Calculated properties

- monolayer MoSe2 stacked on monolayer SnSb2Te4: r2SCAN+rVV10 interlayer binding energy 15.81 meV/Å², vertical distance between the layers 3.575 Å, interfacial dipole shift 0.038 eV